When a Ga atom (bonded to 4 O; 3.62 Å from the defect) at interstitial H (charge -1; as a hydroxyl; nearest metals Ga at 2.4 Å, In at 2.8 Å, In at 2.8 Å, Ga at 2.9 Å and Zn at 2.9 Å) in low-density a-InGaZnO₄ (ρ = 5.53 g/cm³) is calculated with HSE06 on r²SCAN geometries (remark: such values missed their lab check; a learned potential made the glass; it may ionize in a larger cell; metals trap two of the electrons, and in HSE06 such forms are almost never as stable as charge +1; includes a lasting rearrangement of the glass; the sign means little, as η is near 1), the quadrupole coupling C_Q of ⁷¹Ga is 15.5 MHz. When a Ga atom (bonded to 4 O at 1.82 to 1.86 Å) in amorphous indium gallium zinc oxide with an atomic ratio of In:Ga:Zn = 2:1:1 (quenched sample no. 5, free of defects) is calculated with DFT (r2SCAN) (remark: such values missed their lab check; a learned potential made the glass), the quadrupole coupling C_Q of ⁷¹Ga is 18.9 MHz and the field-gradient asymmetry η is 0.75. We ran LAK on r²SCAN geometries on a Ga atom (bonded to 5 O; 3.69 Å from the defect) at interstitial H (charge +1; as a hydroxyl; nearest metals Ga at 2.3 Å, Ga at 2.3 Å, Ga at 2.8 Å, Ga at 2.8 Å and Ga at 3.2 Å) in Ga₂O₃ in the amorphous phase (remark: such values missed their lab check; a learned potential made the glass) and found that its quadrupole coupling C_Q of ⁷¹Ga is 17.2 MHz. When a Ga atom (bonded to 4 O; 3.53 Å from the defect) at interstitial H (charge -1; as a hydroxyl; nearest metals Zn at 2.6 Å, Zn at 2.6 Å, Ga at 2.6 Å, Ga at 2.6 Å and In at 2.9 Å) in amorphous indium gallium zinc oxide with an atomic ratio of In:Ga:Zn = 1:1:2 is calculated with HSE06 on r²SCAN geometries (remark: such values missed their lab check; a learned potential made the glass; metals trap two of the electrons, and in HSE06 such forms are almost never as stable as charge +1; includes a lasting rearrangement of the glass), the quadrupole coupling C_Q of ⁷¹Ga is -7.2 MHz. When a Ga atom (bonded to 4 O; 3.51 Å from the defect) at interstitial H (charge +1; as a hydroxyl; nearest metals Zn at 2.3 Å, Ga at 2.4 Å, Ga at 2.7 Å, Zn at 2.8 Å and Zn at 3.2 Å) in amorphous indium gallium zinc oxide with an atomic ratio of In:Ga:Zn = 1:1:4 is calculated with DFT (r2SCAN) (remark: such values missed their lab check; a learned potential made the glass; includes a lasting rearrangement of the glass), the quadrupole coupling C_Q of ⁷¹Ga is -13.6 MHz and the field-gradient asymmetry η is 0.38. We ran LAK on r²SCAN geometries on a Ga atom (bonded to 4 O; 3.68 Å from the defect) at an O vacancy holding one H (charge +1; as H on metal; the missing O was bonded to 3 In and 1 Ga; nearest metals In at 1.9 Å, In at 2.5 Å, In at 2.6 Å, Ga at 2.7 Å and Zn at 3.0 Å) in amorphous indium gallium zinc oxide with an atomic ratio of In:Ga:Zn = 1:2:1 (remark: such values missed their lab check; a learned potential made the glass; includes a lasting rearrangement of the glass) and found that its quadrupole coupling C_Q of ⁷¹Ga is 17.5 MHz. When a Ga atom (bonded to 4 O; 3.53 Å from the defect) at an O vacancy holding one H (charge -1; as H on metal; the missing O was bonded to 3 Ga; nearest metals Ga at 1.8 Å, Ga at 2.2 Å, Ga at 2.4 Å, Ga at 2.8 Å and Zn at 3.2 Å) in amorphous indium gallium zinc oxide with an atomic ratio of In:Ga:Zn = 1:4:1 is calculated with LAK on r²SCAN geometries (remark: such values missed their lab check; a learned potential made the glass; it may ionize in a larger cell; metals trap two of the electrons, and in HSE06 such forms are almost never as stable as charge +1), the quadrupole coupling C_Q of ⁷¹Ga is 20.5 MHz. We ran DFT (r2SCAN) on a Ga atom (with a share of the trapped electrons; neighbours O at 1.83, 1.88 and 1.89 Å; nearest metal In at 2.57 Å; 2.67 Å from the defect) at an O vacancy holding one H (charge -1; as H on metal; the missing O was bonded to 2 Ga and 1 Zn; nearest metals Zn at 1.9 Å, Ga at 2.0 Å, Ga at 2.7 Å, Ga at 3.2 Å and In at 3.4 Å) in amorphous indium gallium zinc oxide with an atomic ratio of In:Ga:Zn = 1:3:2 (remark: such values missed their lab check; a learned potential made the glass; metals trap two of the electrons, and in HSE06 such forms are almost never as stable as charge +1) and found that its quadrupole coupling C_Q of ⁷¹Ga is -15.0 MHz and its field-gradient asymmetry η is 0.53. We ran HSE06 on r²SCAN geometries on a Ga atom (bonded to 5 O; 2.61 Å from the defect) at an O vacancy holding two H (charge 0; as two H on metals; the missing O was bonded to 2 Ga and 2 Zn; nearest metals Zn at 1.8 Å, Ga at 2.0 Å, Ga at 2.1 Å, Zn at 2.3 Å and Ga at 3.3 Å) in amorphous GaZnO_x (Ga/Zn = 5/1) (remark: such values missed their lab check; a learned potential made the glass) and found that its quadrupole coupling C_Q of ⁷¹Ga is 23.9 MHz. When a Ga atom (bonded to 4 O; 3.73 Å from the defect) at interstitial H (charge +1; as a hydroxyl; nearest metals Ga at 2.4 Å, In at 2.4 Å, Ga at 2.6 Å, Ga at 2.6 Å and In at 2.8 Å) in amorphous InGaO_x (In/Ga = 2/1) is calculated with LAK on r²SCAN geometries (remark: such values missed their lab check; a learned potential made the glass; includes a lasting rearrangement of the glass; the sign means little, as η is near 1), the quadrupole coupling C_Q of ⁷¹Ga is 12.4 MHz. When a Ga atom (bonded to 4 O; 3.11 Å from the defect) at an O vacancy holding one H (charge +1; as H on metal; the missing O was bonded to 4 In; nearest metals In at 2.0 Å, In at 2.3 Å, In at 2.6 Å, In at 2.7 Å and Ga at 3.4 Å) in amorphous indium gallium zinc oxide with an atomic ratio of In:Ga:Zn = 10:1:1 is calculated with LAK on r²SCAN geometries (remark: such values missed their lab check; a learned potential made the glass; the sign means little, as η is near 1), the quadrupole coupling C_Q of ⁷¹Ga is -10.1 MHz. When a Ga atom (bonded to 4 O; 3.25 Å from the defect) at interstitial H (charge -1; as H on metal; nearest metals In at 1.7 Å, Zn at 2.8 Å, In at 3.1 Å, Ga at 3.2 Å and Ga at 3.2 Å) in amorphous indium gallium zinc oxide with an atomic ratio of In:Ga:Zn = 3:2:1 is calculated with LAK on r²SCAN geometries (remark: such values missed their lab check; a learned potential made the glass; usually not the lowest form at this charge), the quadrupole coupling C_Q of ⁷¹Ga is -10.1 MHz. When a Ga atom (bonded to 4 O; 3.52 Å from the defect) at interstitial H (charge +1; as a hydroxyl; nearest metals Ga at 2.4 Å, Zn at 2.5 Å, Ga at 2.7 Å, Ga at 2.8 Å and Zn at 2.8 Å) in amorphous GaZnO_x (Ga/Zn = 2/1) is calculated with DFT (r2SCAN) (remark: such values missed their lab check; a learned potential made the glass), the quadrupole coupling C_Q of ⁷¹Ga is 22.4 MHz and the field-gradient asymmetry η is 0.66. We ran DFT (r2SCAN) on a Ga atom (bonded to 4 O; 3.85 Å from the defect) at an O vacancy (charge +2; the missing O was bonded to 1 Ga and 3 Zn; nearest metals Zn at 2.2 Å, Ga at 2.5 Å, Zn at 2.6 Å, Zn at 2.7 Å and Zn at 3.4 Å) in amorphous indium gallium zinc oxide with an atomic ratio of In:Ga:Zn = 1:3:6 (remark: such values missed their lab check; a learned potential made the glass) and found that its quadrupole coupling C_Q of ⁷¹Ga is 11.3 MHz and its field-gradient asymmetry η is 0.14. We ran DFT (r2SCAN) on a Ga atom (bonded to 4 O at 1.85 to 1.89 Å) in amorphous indium gallium zinc oxide with an atomic ratio of In:Ga:Zn = 2:2:1 (quenched sample no. 2, free of defects) (remark: such values missed their lab check; a learned potential made the glass) and found that its quadrupole coupling C_Q of ⁷¹Ga is -16.1 MHz and its field-gradient asymmetry η is 0.47. We ran LAK on r²SCAN geometries on a Ga atom (bonded to 4 O; 3.62 Å from the defect) at an O vacancy (charge +2; the missing O was bonded to 2 Ga and 2 Zn; nearest metals Ga at 2.1 Å, Zn at 2.4 Å, Zn at 2.8 Å, Ga at 3.0 Å and Zn at 3.4 Å) in amorphous GaZnO_x (Ga/Zn = 1/2) (remark: such values missed their lab check; a learned potential made the glass; includes a lasting rearrangement of the glass) and found that its quadrupole coupling C_Q of ⁷¹Ga is 22.5 MHz. We ran HSE06 on r²SCAN geometries on a Ga atom (bonded to 4 O; to 5 O without the defect; 2.05 Å from the defect) at an O vacancy (charge +2; the missing O was bonded to 1 In, 1 Ga and 2 Zn; nearest metals Zn at 2.0 Å, Ga at 2.1 Å, In at 2.3 Å, Zn at 2.8 Å and Zn at 3.0 Å) in amorphous indium gallium zinc oxide with an atomic ratio of In:Ga:Zn = 5:1:6 (remark: such values missed their lab check; a learned potential made the glass) and found that its quadrupole coupling C_Q of ⁷¹Ga is 28.0 MHz. We ran DFT (r2SCAN) on a Ga atom (with a share of the trapped electrons; neighbours O at 1.88, 1.90 and 1.93 Å; nearest metal In at 2.69 Å; 1.7 Å from the defect) at an O vacancy holding one H (charge -1; as H on metal; the missing O was bonded to 1 In and 2 Ga; nearest metals Ga at 1.7 Å, Ga at 1.9 Å, In at 2.0 Å, In at 3.2 Å and Ga at 3.2 Å) in amorphous InGaO_x (In/Ga = 3/1) (remark: such values missed their lab check; a learned potential made the glass; it may ionize in a larger cell; metals trap two of the electrons, and in HSE06 such forms are almost never as stable as charge +1) and found that its quadrupole coupling C_Q of ⁷¹Ga is -20.7 MHz and its field-gradient asymmetry η is 0.44. When a Ga atom (bonded to 4 O; 2.93 Å from the defect) at interstitial H (charge -1; as a hydroxyl; nearest metals Zn at 2.5 Å, In at 2.7 Å, Ga at 2.7 Å, Ga at 2.9 Å and Ga at 3.0 Å) in amorphous indium gallium zinc oxide with an atomic ratio of In:Ga:Zn = 2:1:2 is calculated with HSE06 on r²SCAN geometries (remark: such values missed their lab check; a learned potential made the glass; it may ionize in a larger cell; metals trap two of the electrons, and in HSE06 such forms are almost never as stable as charge +1; includes a lasting rearrangement of the glass), the quadrupole coupling C_Q of ⁷¹Ga is 27.5 MHz. We ran LAK on r²SCAN geometries on a Ga atom (bonded to 4 O; 3.37 Å from the defect) at interstitial H (charge -1; as H on metal; nearest metals Zn at 1.6 Å, Zn at 2.7 Å, Zn at 2.8 Å, Zn at 3.0 Å and Zn at 3.2 Å) in amorphous GaZnO_x (Ga/Zn = 1/5) (remark: such values missed their lab check; a learned potential made the glass; usually not the lowest form at this charge; includes a lasting rearrangement of the glass) and found that its quadrupole coupling C_Q of ⁷¹Ga is 15.7 MHz. We ran DFT (r2SCAN) on a Ga atom (bonded to 4 O; 3.52 Å from the defect) at an O vacancy holding two H (charge +2; as one H on metal and a hydroxyl; the missing O was bonded to 4 In; nearest metals In at 2.0 Å, In at 2.2 Å, In at 2.3 Å, In at 2.5 Å and Ga at 3.5 Å) in amorphous indium gallium zinc oxide with an atomic ratio of In:Ga:Zn = 3:1:2 (remark: such values missed their lab check; a learned potential made the glass; includes a lasting rearrangement of the glass) and found that its quadrupole coupling C_Q of ⁷¹Ga is 25.4 MHz and its field-gradient asymmetry η is 0.16. We ran LAK on r²SCAN geometries on a Ga atom (neighbours O at 1.86, 1.87, 1.88 and 1.89 Å; nearest metal Ga at 2.91 Å; 2.47 Å from the defect) at interstitial H (charge +1; as a hydroxyl; nearest metals Ga at 2.5 Å, In at 2.6 Å, In at 2.6 Å, In at 2.9 Å and In at 2.9 Å) in amorphous In-Ga oxide (In:Ga = 1:2) (remark: such values missed their lab check; a learned potential made the glass; includes a lasting rearrangement of the glass) and found that its quadrupole coupling C_Q of ⁷¹Ga is -6.8 MHz and its field-gradient asymmetry η is 0.57.